Computed values

| formula | system | functional | remark | bond length d(O-N) [Å] | ω_max of the defect (harmonic, host fixed) [cm-1] | atoms-in-molecules (AIM) charge on that oxygen atom [e] | atoms-in-molecules (AIM) charge on that nitrogen atom [e] |
|---|---|---|---|---|---|---|---|
| N_O defect in a-In-Ga-Zn-O with a cation ratio of In:Ga:Zn = 4:1:1 | charge +1, as N bonded to an O, with O bonded to In at 2.25 Å, In at 2.35 Å, In at 2.57 Å, and N bonded to Ga at 1.94 Å, In at 2.22 Å, In at 2.30 Å | DFT (r2SCAN) | a learned potential made the glass | 1.531 | 737 | -0.89 | -0.90 |
| N_O in amorphous Ga-Zn oxide (Ga:Zn = 1:5) | charge +1, as N bonded to an O, with O bonded to Ga at 1.95 Å, Zn at 2.03 Å, Zn at 2.34 Å, and N bonded to Ga at 1.93 Å, Ga at 1.94 Å, Zn at 2.05 Å | DFT (r2SCAN) | a learned potential made the glass; the holes would rather be in the valence band | 1.514 | 824 | -0.90 | -0.95 |
| N on O's site in amorphous In-Ga-Zn oxide (In:Ga:Zn = 2:1:1) | charge +1, as N bonded to an O, with O bonded to In at 2.14 Å, In at 2.14 Å, and N bonded to Ga at 1.87 Å, Zn at 1.95 Å, In at 2.17 Å | DFT (r2SCAN) | a learned potential made the glass | 1.547 | 817 | -0.89 | -0.94 |
| N_O defect in a-In-Ga-Zn-O with a cation ratio of In:Ga:Zn = 2:1:3 | charge +1, as N bonded to an O, with O bonded to Zn at 2.02 Å, Zn at 2.06 Å, In at 2.43 Å, and N bonded to Ga at 1.98 Å, In at 2.20 Å, In at 2.24 Å | DFT (r2SCAN) | a learned potential made the glass | 1.542 | 738 | -0.91 | -0.89 |
| N_O defect in a-In-Ga-Zn-O with a cation ratio of In:Ga:Zn = 5:1:6 | charge +1, as N bonded to an O, with O bonded to In at 2.16 Å, In at 2.54 Å, and N bonded to Zn at 2.04 Å, In at 2.14 Å, In at 2.26 Å | DFT (r2SCAN) | a learned potential made the glass; the holes would rather be in the valence band | 1.514 | 692 | -0.82 | -0.83 |
| N_O in amorphous In-Zn oxide (In:Zn = 1:5) | charge +1, as N bonded to an O, with O bonded to Zn at 2.08 Å, In at 2.16 Å, Zn at 2.19 Å, and N bonded to Zn at 1.97 Å, Zn at 1.99 Å, Zn at 2.03 Å, In at 2.63 Å | DFT (r2SCAN) | a learned potential made the glass; the holes would rather be in the valence band | 1.589 | 664 | -0.92 | -0.90 |
| N_O in amorphous Ga-Zn oxide (Ga:Zn = 1:2) | charge +1, as N bonded to an O, with O bonded to Ga at 1.93 Å, Zn at 2.00 Å, Zn at 2.34 Å, and N bonded to Zn at 1.92 Å, Zn at 1.95 Å, Zn at 1.97 Å | DFT (r2SCAN) | a learned potential made the glass | 1.557 | 749 | -0.93 | -0.87 |
| N_O defect in a-In-Ga-Zn-O with a cation ratio of In:Ga:Zn = 4:2:3 | charge +1, as N bonded to an O, with O bonded to Ga at 1.94 Å, In at 2.42 Å, In at 2.60 Å, and N bonded to Zn at 2.03 Å, In at 2.16 Å, In at 2.17 Å | DFT (r2SCAN) | a learned potential made the glass | 1.536 | 748 | -0.93 | -0.89 |
| N on O's site in amorphous In-Ga-Zn oxide (In:Ga:Zn = 3:1:1) | charge +1, as N bonded to an O, with O bonded to Zn at 1.98 Å, Ga at 2.18 Å, In at 2.53 Å, and N bonded to In at 2.15 Å, In at 2.20 Å, In at 2.27 Å | DFT (r2SCAN) | a learned potential made the glass | 1.519 | 728 | -0.90 | -0.85 |
| N_O in amorphous In-Ga oxide (In:Ga = 3:1) | charge +1, as N bonded to an O, with O bonded to Ga at 1.91 Å, In at 2.53 Å, and N bonded to Ga at 1.93 Å, Ga at 2.08 Å, In at 2.12 Å | DFT (r2SCAN) | a learned potential made the glass | 1.472 | 862 | -0.84 | -0.85 |
| N_O in amorphous Ga-Zn oxide (Ga:Zn = 1:1) | charge +1, as N bonded to an O, with O bonded to Zn at 2.04 Å, Zn at 2.12 Å, Zn at 2.13 Å, and N bonded to Ga at 1.95 Å, Zn at 2.02 Å, Ga at 2.03 Å | DFT (r2SCAN) | a learned potential made the glass; the holes would rather be in the valence band | 1.517 | 790 | -0.89 | -0.89 |
| single N-for-O substitution in amorphous-phase InGaZnO4 | charge +1, as N bonded to an O, with O bonded to In at 2.08 Å, In at 2.16 Å, and N bonded to Zn at 1.89 Å, In at 2.13 Å, In at 2.22 Å | DFT (r2SCAN) | a learned potential made the glass | 1.565 | 751 | -0.88 | -0.93 |
| N on O's site in amorphous In-Ga-Zn oxide (In:Ga:Zn = 2:1:2) | charge +1, as N bonded to an O, with O bonded to Zn at 2.00 Å, In at 2.34 Å, and N bonded to Ga at 1.88 Å, Ga at 1.96 Å, Zn at 2.05 Å | DFT (r2SCAN) | a learned potential made the glass | 1.532 | 756 | -0.88 | -0.94 |
| N_O defect in a-In-Ga-Zn-O with a cation ratio of In:Ga:Zn = 1:4:1 | charge +1, as N bonded to an O, with O bonded to Ga at 1.92 Å, Zn at 2.50 Å, and N bonded to Ga at 1.88 Å, Zn at 1.92 Å, Ga at 1.99 Å | DFT (r2SCAN) | a learned potential made the glass | 1.501 | 836 | -0.87 | -0.94 |
| N_O defect in a-In-Ga-Zn-O with a cation ratio of In:Ga:Zn = 1:3:2 | charge +1, as N bonded to an O, with O bonded to Ga at 1.91 Å, Zn at 2.06 Å, and N bonded to Ga at 1.93 Å, Ga at 1.97 Å, Ga at 1.97 Å | DFT (r2SCAN) | a learned potential made the glass | 1.515 | 791 | -0.88 | -0.94 |
| N_O in amorphous In-Ga oxide (In:Ga = 1:5) | charge +1, as N bonded to an O, with O bonded to Ga at 1.94 Å, Ga at 1.96 Å, and N bonded to Ga at 1.89 Å, Ga at 1.90 Å | DFT (r2SCAN) | a learned potential made the glass | 1.561 | 748 | -0.94 | -0.85 |
| N on O's site in amorphous Ga2O3 | charge +1, as N bonded to an O, with O bonded to Ga at 1.91 Å, Ga at 1.96 Å, and N bonded to Ga at 1.83 Å, Ga at 1.86 Å | DFT (r2SCAN) | a learned potential made the glass | 1.480 | 896 | -0.92 | -0.89 |
| N_O in amorphous In-Ga oxide (In:Ga = 1:2) | charge +1, as N bonded to an O, with O bonded to In at 2.11 Å, and N bonded to Ga at 1.91 Å, In at 2.15 Å, In at 2.29 Å | DFT (r2SCAN) | a learned potential made the glass | 1.471 | 853 | -0.84 | -0.87 |
| N_O in amorphous In-Zn oxide (In:Zn = 1:3) | charge +1, as N bonded to an O, with O bonded to Zn at 2.01 Å, Zn at 2.15 Å, In at 2.25 Å, and N bonded to Zn at 1.87 Å, Zn at 1.97 Å, Zn at 1.99 Å | DFT (r2SCAN) | a learned potential made the glass | 1.538 | 741 | -0.92 | -0.86 |
| N_O defect in a-In-Ga-Zn-O with a cation ratio of In:Ga:Zn = 3:2:1 | charge +1, as N bonded to an O, with O bonded to Ga at 1.90 Å, Ga at 1.98 Å, In at 2.64 Å, and N bonded to Ga at 1.95 Å, Ga at 2.09 Å, In at 2.23 Å | DFT (r2SCAN) | a learned potential made the glass | 1.556 | 731 | -0.92 | -0.90 |
| N_O in amorphous In-Zn oxide (In:Zn = 1:2) | charge +1, as N bonded to an O, with O bonded to Zn at 1.94 Å, Zn at 2.29 Å, In at 2.31 Å, and N bonded to Zn at 2.02 Å, Zn at 2.05 Å, Zn at 2.07 Å, Zn at 2.09 Å, Zn at 2.45 Å | DFT (r2SCAN) | a learned potential made the glass | 1.576 | 719 | -0.90 | -0.97 |
| N on O's site in amorphous In-Ga-Zn oxide (In:Ga:Zn = 1:1:2) | charge +1, as N bonded to an O, with O bonded to Zn at 2.03 Å, In at 2.46 Å, and N bonded to Ga at 1.92 Å, Ga at 1.95 Å, Zn at 2.17 Å | DFT (r2SCAN) | a learned potential made the glass | 1.536 | 726 | -0.87 | -0.92 |
| N_O in amorphous In-Zn oxide (In:Zn = 1:1) | charge +1, as N bonded to an O, with O bonded to In at 2.20 Å, In at 2.20 Å, and N bonded to Zn at 1.97 Å, In at 2.10 Å, In at 2.25 Å | DFT (r2SCAN) | a learned potential made the glass | 1.492 | 820 | -0.88 | -0.85 |
| N_O defect in a-In-Ga-Zn-O with a cation ratio of In:Ga:Zn = 10:1:1 | charge +1, as N bonded to an O, with O bonded to In at 2.18 Å, In at 2.24 Å, and N bonded to Zn at 2.05 Å, In at 2.09 Å, In at 2.13 Å | DFT (r2SCAN) | a learned potential made the glass | 1.482 | 848 | -0.88 | -0.84 |
| N_O defect in a-In-Ga-Zn-O with a cation ratio of In:Ga:Zn = 2:3:1 | charge +1, as N bonded to an O, with O bonded to Ga at 1.84 Å, Ga at 2.01 Å, and N bonded to Ga at 1.87 Å, In at 2.10 Å | DFT (r2SCAN) | a learned potential made the glass | 1.518 | 816 | -0.95 | -0.87 |
| N_O defect in a-In-Ga-Zn-O with a cation ratio of In:Ga:Zn = 1:2:1 | charge +1, as N bonded to an O, with O bonded to Ga at 1.92 Å, In at 2.23 Å, Zn at 2.37 Å, and N bonded to Zn at 1.90 Å, Zn at 1.93 Å, Zn at 2.01 Å | DFT (r2SCAN) | a learned potential made the glass | 1.582 | 690 | -0.94 | -0.87 |